Computed values

With ωB97M(2)//PBE0-D3(BJ), we obtain for the gas-phase reaction Ni(CO)4 → Ni(CO)3 + CO (remark: the same calculation in ωB97M-V missed its lab check) an enthalpy change for the reaction at 298 K of 157.2 kJ mol⁻¹.